Simulation summary

[LDA] rhombohedral ZnAgPdCa (R3m), (11-20) surface, 8.8 Å film (remark: doubtful: it includes the strain energy of another functional's geometry): surface energy γ = 1.12 J/m2
[SevenNet-l3i5 (machine-learned potential)] Au2SnBi2 (P21/m), (010) surface, 4.3 Å film: surface energy γ = 0.18 J/m2
[HSEsol] orthorhombic CdSrBaAs2 (Cmc2_1), (100) surface, 6.7 Å film: E_vac − E_VBM = 4.00 eV
[vdW-DF3-opt2] TiAl (Pmma): D(E) averaged from about 0.4 eV below to about 0.4 eV above EF = 1.002 states/eV per atom
[HSE06] cubic IrSbTe (P2_13), Pb_Sb defect, 1 in 8 (remark: doubtful: it includes the strain energy of another functional's geometry): energy of substitution = 1.74 eV
[LAK] tetragonal AgAu5Si (P4/mmm): D(E) averaged from about 0.4 eV below to about 0.4 eV above EF = 0.280 states/eV per atom
[HSE06] monoclinic Zn4Cd2MgS7 (Cm), neutral V_S defect (site 1 of 7), 28-atom cell: theoretical largest Eg near the Fermi energy = 2.334 eV, theoretical highest occupied to lowest unoccupied eigenvalue gap = 2.334 eV
[r²SCAN] SnPd2Ti, slab model of the (100) surface, about 8 Å thick ({110} on the underlying tetragonal axes), with Pt for the outermost Pd: theoretical electronic band gap = 0.00 eV
[TASK] tetragonal PdPbF4 (I4/mcm), Fe_Pd defect, 1 in 4: total magnetization of the cell = 4.074 Bohr magnetons, highest spin magnetic moment among all atomic sites = 3.880 Bohr magnetons
[r2SCAN+SOC] tetragonal InPt8 (I4/mmm), (100) surface, 16.8 Å film: work function φ = 5.15 eV
[HSE06] monoclinic Zr4N3 (C2/m): D(E) averaged from about 0.4 eV below to about 0.4 eV above EF = 0.312 states/eV per atom
[HSE06] wurtzite-derived Zn2PN3: V/N = 10.5 Å3/atom
[PET-OMat-S (machine-learned potential)] orthorhombic IrRuZrSc (Imm2): shear modulus (VRH average) = 75.99 GPa, Young's modulus (Voigt–Reuss–Hill average) = 198.3 GPa, Hill-averaged Poisson ratio = 0.305, vL (polycrystal) = 5.112 km/s, vt (polycrystal) = 2.709 km/s, θD^el = 349.1 K
[HSE06] tetragonal RaPo3 (P4/mbm), (100) surface, 16.5 Å film: mean nearest-neighbour (NN) spacing = 3.304 Å, slab thickness d between the centres of the outermost atoms = 16.12 Å, shortest interatomic distance = 3.128 Å
[r²SCAN] tetragonal Mo5Nb4Ti (P4/mmm), (110) surface, 6.8 Å film: theoretical electronic band gap = 0.00 eV
[GGA-PBEsol] cubic NiAl2O4 (nickel(II) aluminate) (Fd-3m): D(E) averaged from about 0.4 eV below to about 0.4 eV above EF = 0.431 states/eV per atom, spin polarization near EF = -99.96 %, shear modulus (VRH average) = 53.21 GPa, Young's modulus (Voigt–Reuss–Hill average) = 146.9 GPa, elastic constant C11 = 234.0 GPa, elastic constant C12 = 190.2 GPa
[HSE06] tetragonal Ga2IrV4Zr (I4/mmm) (remark: doubtful: it includes the strain energy of another functional's geometry): E_f = -0.18 eV per atom
[HISS+SOC] orthorhombic AgSbSe (Pnma): electron effective mass m* = 0.40 m_e
[r²SCAN] triclinic AlGa2PSb2 (P1): unit cell dimension a = 4.184 Å, lattice constant b = 8.366 Å, lattice parameter c = 9.353 Å
[PET-OMat-S (machine-learned potential)] Ce2Pd2Pb (P4/mbm), (100) surface, 11.7 Å film: surface energy γ = 0.82 J/m2
[PET-OMat-S (machine-learned potential)] monoclinic NiMg2Br6 (C2/m), S_Br defect (next to 2 Mg and 1 Ni), 1 in 18 (remark: doubtful: it includes the strain energy of another functional's geometry): energy of substitution = 1.79 eV
[r²SCAN] monoclinic Rb2Te5 (C2/m), neutral V_Te defect (3-fold site), 28-atom cell: average nearest-neighbor outward relaxation at the defect site = -0.117 Å, max. displacement of host atoms = 0.500 Å
[HSE06] tetragonal AuPd8 (I4/mmm), (100) surface, 8.3 Å film: theoretical electronic band gap = 0.00 eV
[optB88-vdW] C54 titanium digermanide (Fddd): E_f = -0.33 eV per atom